amorphous mixed oxide of indium, gallium and zinc in the atomic proportions 1:2:1, Zn atom (neighbours O at 1.92, 1.95 and 1.99 Å; H at 1.73 Å; nearest metal Zn at 2.98 Å; 1.73 Å from the defect) at an O vacancy holding one H (charge -1; as H on metal; the missing O was bonded to 1 In, 2 Ga and 1 Zn; nearest metals Zn at 1.8 Å, In at 2.2 Å, Ga at 2.4 Å, Ga at 3.1 Å and Zn at 3.4 Å) by r²SCAN ΔSCF (remark: not checked against measurements; a learned potential made the glass; it may ionize in a larger cell; metals trap two of the electrons, and in HSE06 such forms are almost never as stable as charge +1; without the cell's charged background, about 0.2 eV higher per unit of positive charge) -> core-level Zn 2p binding-energy shift (relative to its element's mean in the defect-free film) 0.02 eV
InGaZnO4 with an amorphous structure, Zn atom (with a share of the trapped electrons; neighbours O at 1.99, 2.00 and 2.02 Å; nearest metal Ga at 2.44 Å; 1.86 Å from the defect) at an O vacancy holding one H (charge -1; as H on metal; the missing O was bonded to 3 In and 1 Ga; nearest metals Ga at 1.5 Å, Zn at 1.9 Å, Ga at 2.2 Å, Zn at 3.2 Å and Ga at 3.3 Å) by HSE06 ΔSCF on r²SCAN geometries (remark: not checked against measurements; a learned potential made the glass; metals trap two of the electrons, and in HSE06 such forms are almost never as stable as charge +1; without the cell's charged background, about 0.2 eV higher per unit of positive charge) -> core-level Zn 2p binding-energy shift (relative to its element's mean in the defect-free film) -0.47 eV
non-crystalline Ga-Zn oxide of metal composition Ga:Zn = 1:2, Zn atom (with a share of the trapped electrons; neighbours O at 1.94 and 2.09 Å; nearest metal Zn at 2.36 Å; 2.7 Å from the defect) at interstitial H (charge -1; as a hydroxyl; nearest metals Zn at 2.4 Å, Ga at 2.4 Å, Zn at 2.4 Å, Zn at 2.7 Å and Zn at 2.7 Å) by LAK ΔSCF on r²SCAN geometries (remark: not checked against measurements; a learned potential made the glass; metals trap two of the electrons, and in HSE06 such forms are almost never as stable as charge +1; without the cell's charged background, about 0.2 eV higher per unit of positive charge) -> core-level Zn 2p binding-energy shift (relative to its element's mean in the defect-free film) 0.20 eV
non-crystalline In-Zn oxide of metal composition In:Zn = 1:3, Zn atom (neighbours O at 1.92, 1.94 and 2.09 Å; H at 1.76 Å; nearest metal Zn at 2.95 Å; 1.76 Å from the defect) at an O vacancy holding two H (charge +2; as one H on metal and a hydroxyl; the missing O was bonded to 3 In and 1 Zn; nearest metals Zn at 2.1 Å, In at 2.1 Å, In at 2.2 Å, In at 2.7 Å and Zn at 2.8 Å) by r²SCAN ΔSCF (remark: not checked against measurements; a learned potential made the glass; without the cell's charged background, about 0.2 eV higher per unit of positive charge) -> core-level Zn 2p binding-energy shift (relative to its element's mean in the defect-free film) 0.25 eV
amorphous mixed oxide of indium, gallium and zinc in the atomic proportions 1:1:4, Zn atom (neighbours O at 1.91, 1.99 and 2.06 Å; H at 1.69 Å; nearest metal Zn at 2.89 Å; 1.69 Å from the defect) at an O vacancy holding one H (charge +1; as H on metal; the missing O was bonded to 1 In and 3 Zn; nearest metals Zn at 1.7 Å, Zn at 1.9 Å, In at 2.2 Å, Zn at 2.5 Å and Ga at 3.6 Å) by LAK ΔSCF on r²SCAN geometries (remark: not checked against measurements; a learned potential made the glass; without the cell's charged background, about 0.2 eV higher per unit of positive charge) -> core-level Zn 2p binding-energy shift (relative to its element's mean in the defect-free film) 0.62 eV
amorphous In-Zn oxide (In:Zn = 1:2), Zn atom (neighbours O at 1.89, 1.96 and 1.99 Å; H at 1.76 Å; nearest metal Zn at 2.86 Å; 1.76 Å from the defect) at an O vacancy holding one H (charge +1; as H on metal; the missing O was bonded to 1 In and 2 Zn; nearest metals Zn at 1.9 Å, In at 2.0 Å, Zn at 2.0 Å, In at 3.2 Å and Zn at 3.3 Å) by r²SCAN ΔSCF (remark: not checked against measurements; a learned potential made the glass; without the cell's charged background, about 0.2 eV higher per unit of positive charge) -> core-level Zn 2p binding-energy shift (relative to its element's mean in the defect-free film) 0.32 eV
amorphous In-Ga-Zn oxide (In:Ga:Zn = 1:3:6), Zn atom (neighbours O at 1.85, 1.90 and 1.93 Å; nearest metal Ga at 3.18 Å; 2.32 Å from the defect) at an O vacancy (charge +2; the missing O was bonded to 1 In and 2 Zn; nearest metals In at 2.1 Å, Zn at 2.3 Å, Zn at 3.0 Å, Ga at 3.3 Å and Zn at 3.4 Å) by HSE06 ΔSCF on r²SCAN geometries (remark: not checked against measurements; a learned potential made the glass; without the cell's charged background, about 0.2 eV higher per unit of positive charge) -> core-level Zn 2p binding-energy shift (relative to its element's mean in the defect-free film) 0.80 eV
amorphous mixed oxide of indium, gallium and zinc in the atomic proportions 1:1:2, Zn atom (neighbours O at 2.02, 2.04, 2.04 and 2.13 Å; H at 1.67 Å; nearest metal Zn at 2.82 Å; 1.66 Å from the defect) at interstitial H (charge -1; as H on metal; nearest metals Zn at 1.7 Å, In at 1.9 Å, Zn at 2.3 Å, Zn at 2.9 Å and Ga at 3.1 Å) by r²SCAN ΔSCF (remark: not checked against measurements; a learned potential made the glass; usually not the lowest form at this charge; includes a lasting rearrangement of the glass; without the cell's charged background, about 0.2 eV higher per unit of positive charge) -> core-level Zn 2p binding-energy shift (relative to its element's mean in the defect-free film) -0.09 eV